DFT results

Measurements on CdSe (F-43m) find a density of 5.674 g/cm³ (sphalerite). Measurements on CdSe (P63mc) find a cohesive energy of 108.8 kcal/mol (atomization energy per formula unit).
Task: estimate the r²SCAN result for zinc-blende CdSe (F-43m).
Answer: density 5.51 g/cm³ and cohesive energy 2.56 eV/atom

Q: What does r2SCAN's bands fitted to HSE06's (with spin-orbit coupling) give for Cu2TiSe3 (Pmmn) (temperature: 600, bands: hse06, carriers: holes, doping: 19)?
A: The band gap of the bands used, in HSE06 with spin-orbit coupling is 1.56 eV.

Task: estimate the r²SCAN result for Ag2In2Te3Se (C2).
Answer: shear modulus 14 GPa and Young's modulus 38 GPa

Task: estimate the r²SCAN result for LiBiS2 (Pnma).
Answer: bulk modulus 33 GPa

Task: estimate the r2SCAN+rVV10 result for WMo3Te8 (R3m).
Answer: bulk modulus 39 GPa

Q: What does GW (G0W0@r2SCAN) give for CsScP2Se6 (P312) (start: r²SCAN)?
A: The calculated band gap is 3.8 eV.

Task: estimate the phonons alone in r2SCAN, at 300 K result for VSi2 (Ccce).
Answer: mean free path of electrons at 300 K in r2SCAN 4.3 nm

Task: estimate the r2SCAN+rVV10 result for Dy10Se11S3 (P2/m).
Answer: shear modulus 38 GPa and Young's modulus 97 GPa

Q: What does r2SCAN+U give for Ag4NiCo2MnO8 (P2/m)?
A: The mean linear thermal expansion at 300 K in the full quasi-harmonic approximation by r2SCAN+U is 10.7 10⁻⁶/K and the share of the positive part of the expansion at 300 K that modes with a negative Grüneisen parameter cancel, by r2SCAN+U is 0.00 %.

Task: estimate the r²SCAN result for Ba3Ru2O10 (P3).
Answer: volume 18 Å³/atom

Q: What does r²SCAN give for the (151) surface of BaAg8 (Cmmm)?
A: The work function is 3.4 eV.

Q: What does r²SCAN give for WRh2 (Pnma)?
A: The net moment is 0.0 μB/atom.

Task: estimate the r²SCAN result for the (10-10) surface of NbW3 (R-3m).
Answer: surface energy 3.5 J/m2

Q: What does r²SCAN give for SrBiTi2O6 (Fm-3m)?
A: The bulk modulus is 189 GPa.

Task: estimate the isotropic Eliashberg theory in r2SCAN result for ScHfC2 (R-3m).
Answer: superconducting temperature by isotropic Eliashberg theory in r2SCAN 0.8 K

Q: What does PBEsol, with the gap widened to HSE06's give for RbRhTe2 (P-3m1)?
A: The electronic permittivity with the gap widened to HSE06's is 12.2 and the static permittivity with the gap widened to HSE06's is 13.9.

Q: What does r²SCAN give for In5SnO6(OH)6 (P1)?
A: The density is 6.06 g/cm³, the energy above competing phases is 39 meV/atom, the cohesive energy is 4.16 eV/atom and the states at Fermi level is 0.04 per eV per atom.

Task: estimate the r2SCAN+rVV10 result for CsNaGa2Sb8 (Pmn21).
Answer: energy of formation -0.3 eV/atom

Task: estimate the r2SCAN+U result for Ni7O8 (Cmmm).
Answer: net moment 0.0 μB/atom

Task: estimate the r²SCAN result for a Cs2Zn3Te4(123) slab (Ibam).
Answer: ionization energy 4.7 eV

Task: estimate the HSE result for Ca2PbTi2Ta2O12 (P1).
Answer: calculated least direct gap 3.59 eV and calculated band gap with spin-orbit coupling 3.47 eV

Q: What does GGA-PBEsol give for a BaCu3AuTe2(102) slab (P4/nmm)?
A: The surface energy is 0.6 J/m2.

Q: What does r²SCAN give for NdRuO3 perovskite?
A: The density is 7.97 g/cm³ and the energy above competing phases is 49 meV/atom.

Q: What does r2SCANh give for K2CdSnTeSeS2 (P1)?
A: The static permittivity is 9.

Task: estimate the phonons at Γ and the response to a field (r2SCAN) result for PdBr2 (Pnma).
Answer: static permittivity, as AMSET was given it 5.3 and polar phonon's effective energy 24 meV

Task: estimate the r2SCAN, with independent particles result for Os3PtCu (P-3m1).
Answer: film's extinction coefficient k at 365 nm 3.94 and film's refractive index n at 365 nm 3.16

Task: estimate the r²SCAN result for TbNiSi2 (Cmcm).
Answer: resistivity at 300 K of a square wire 8 nm wide in r2SCAN 28.9 μΩ cm

Q: What does r2SCAN+rVV10 give for La2Ge3Te5Se5 (Pmn21)?
A: The volume is 28 Å³/atom.

Task: estimate the an optimally tuned hybrid (PBE-based) result for Mg2In4Ge2AsP7 (Cm).
Answer: tuned share of exact exchange at short range 23.7 % and spread of the Wannier function that it's tuned on 3.31 Å²

Q: What does HSE give for IrZnIn2 (P42/mnm)?
A: The calculated least direct gap is 0.79 eV.

Q: What does r²SCAN give for a Pt5P5HS5Cl2(310) slab (Pc)?
A: The surface energy is 0.8 J/m2.

Q: What does r2SCAN+rVV10 give for RbCuSe4 (P212121)?
A: The bulk modulus is 21 GPa.